We ran r2SCAN+rVV10 on K2BiBS4 (P21/m) and found that its volume is 25.9 Å³ per atom.

When Rb2MgSiS4 (Fddd) is calculated with r2SCAN+rVV10, the volume is 27.9 Å³ per atom.

We ran DD-r2SCANH with spin-orbit coupling on barium antimonate (P-31m) and found that its excess of the least direct gap over the band gap by DD-r2SCANH is 0.07 eV.

We ran r2SCAN+rVV10 on Na4LiBi (R3m) and found that its volume is 32.1 Å³ per atom.

When NaGdSiSe4 (Pnma) (ion: Na, by: vacancy, directions: 1) is calculated with a learned potential (on structures that it relaxed and DFT didn't), the migration barrier for Na by vacancies along the easiest path, by a learned potential is 0.55 eV.

When KLaTc2O6 (Pmma) is calculated with r2SCAN+rVV10, the net magnetic moment is 0.00 μB per atom.

We ran r2SCAN+rVV10 on RaAl2Se4 (I422) and found that its density is 4.74 g/cm³, its energy above competing phases is 7 meV/atom and its cohesive energy is 4.34 eV/atom.

We ran DFT (r2SCAN) on GdSc4N5 (C2/m) and found that its net magnetic moment is 0.70 μB per atom.